Computed values

CuFSeSr [No. 129], (001) plane strained biaxially by -1.5% | r2SCAN | strain normal to the (001) plane 1.750 %
scheelite-type O4ScV [No. 88], (001) plane strained biaxially by -1% | HSE06 | strain normal to the (001) plane 1.003 %
ordered Ta0.5Nb0.5Rh3 [No. 123], (001) plane strained biaxially by -3% | r2SCAN | strain normal to the (001) plane 2.737 %
tetragonal AuBr3Cs perovskite [No. 139], (001) plane strained biaxially by -1.6% | r2SCAN | strain normal to the (001) plane 0.489 %
RuTa3 [No. 123], (001) plane strained biaxially by -0.75% | r2SCAN | strain normal to the (001) plane 0.747 %
RuRhCo2Al4 [I4/mmm], -1.5% biaxial strain in the (001) plane | r2SCAN | strain normal to the (001) plane 1.036 %
CoNi3Ru6 [No. 99], (001) plane strained biaxially by -1.2% | PBEsol | strain normal to the (001) plane 1.400 %
FeMoV6 [No. 123], (001) plane strained biaxially by +0.8% | r2SCAN | strain normal to the (001) plane -0.692 %
O2S3Sb3 [No. 139], (001) plane strained biaxially by -3% | r²SCAN+D3(BJ) | strain normal to the (001) plane 2.316 %
HfMg4Sc6Zr [No. 139], (001) plane strained biaxially by +2% | r2SCAN | strain normal to the (001) plane -2.834 %
AgAl2S4 [P-42m], +1% biaxial strain in the (001) plane | r2SCAN | strain normal to the (001) plane -0.966 %
Ta3Cr2 [I4/mmm], +1.2% biaxial strain in the (001) plane | r2SCAN | strain normal to the (001) plane -1.091 %
pyrolusite (MnO2), (001) plane strained biaxially by +0.75% | HSE06 | strain normal to the (001) plane -0.449 %
BeCaO2 [No. 122], (001) plane strained biaxially by +1% | HSE06 | strain normal to the (001) plane -1.532 %
Al3CoMn2 [No. 123], (001) plane strained biaxially by -3% | PBEsol | strain normal to the (001) plane 4.251 %
Mn2Ir2Co2GaSi [P-4m2], +0.75% biaxial strain in the (001) plane | PBEsol | strain normal to the (001) plane -1.028 %
ScSeY [No. 129], (001) plane strained biaxially by +0.8% | r2SCAN | strain normal to the (001) plane -0.465 %
Co6GeV [No. 123], (001) plane strained biaxially by -1.5% | PBEsol | strain normal to the (001) plane 2.095 %
AuNb8 [No. 139], (001) plane strained biaxially by -2% | r2SCAN | strain normal to the (001) plane 2.270 %
Cu4Ti3 [No. 139], (001) plane strained biaxially by +1.2% | r2SCAN | strain normal to the (001) plane -1.077 %
AuBa2CoN [No. 123], (001) plane strained biaxially by -1% | r2SCAN | strain normal to the (001) plane 0.233 %
PdNiAu6 [I4/mmm], +1% biaxial strain in the (001) plane | r2SCAN | strain normal to the (001) plane -1.738 %
ordered Cd0.2Hg0.8Se [No. 82], (001) plane strained biaxially by -1.5% | r2SCAN | strain normal to the (001) plane 2.242 %
FePd6Sb [No. 123], (001) plane strained biaxially by +1.5% | PBEsol | strain normal to the (001) plane -1.959 %